Rb2PtNp3O12 (space group R-3m) | r2SCAN+U | formation enthalpy -2.43 eV per atom
TiPd5Ag2 (space group I4/mmm) | r2SCAN | unscreened Drude ħω_p 3.15 eV | minimum Drude plasma frequency over polarization directions 2.99 eV | energy of the lowest-lying plasmon 8.07 eV | plasmonic FOM (−Re ε/Im ε) at 633 nm 0.10 | total solar absorptance of an opaque surface 35 % | visible light transmittance of a 10 nm film 13 %
C10H8O4N6 (space group P-1) | r2SCAN+rVV10 | calculated band gap Eg 2.99 eV
Ba2Pt4ZnAs3 (space group P-4m2) | r2SCAN | Ba 5d contribution to N(EF) in states per eV per Ba atom 0.42 | Pt 5d contribution to N(EF) in states per eV per Pt atom 0.42 | Zn 3d contribution to N(EF) in states per eV per Zn atom 0.007 | As 4s contribution to N(EF) in states per eV per As atom 0.050 | As 4p contribution to N(EF) in states per eV per As atom 0.49
Ba4La2Cu2O9 (space group P-4n2) | r2SCAN | shortest Cu–O distance 1.96 Å | shortest La–O distance 2.31 Å | shortest Ba–O distance 2.63 Å
Ac2O2Se (space group P-3m1) | HSE06 | calculated direct gap Eg^dir 3.43 eV | calculated energy gap including spin-orbit interaction 3.14 eV | calculated minimum vertical band gap in the presence of SOC 3.27 eV
Hf2Pd9Ga (space group P4/mmm) | r2SCAN | DOS at EF with SOC 0.22 per eV per atom
Ta4BTe5 (space group C2/m) | r2SCAN | Im ε_inter at ħω = 3 eV 11 | Im ε_inter at ħω = 5 eV 11